1. antiperovskite Mn₄N (Pm3̄m), double counting: fixed, kelvin: 600: PBEsol+DMFT at 600 K with a fixed double counting, paramagnetic charge gap of the paramagnetic DMFT solution 0.0 eV, maximum persistent local moment μ_loc (one Cartesian component, paramagnetic DMFT) 3.3 μB, largest DMFT instantaneous on-site magnetic moment (z component) 3.56 μB